[PBEsol with a finer k-mesh on r2SCAN+rVV10 geometries] FE HfO₂(001) (Pca2_1) between Ni-terminated NiSi₂(001) plates with no voltage across them, 8 cation layers thick, fluorite-type NiSi₂ strained to match the film, abrupt interfaces, single domain, polarization relative to cubic fluorite (remark: the same calculation in HSE06 missed its lab check; the electrode is strained by up to 6.7%): hole Schottky barrier height with polarization pointing toward the interface = 1.57 eV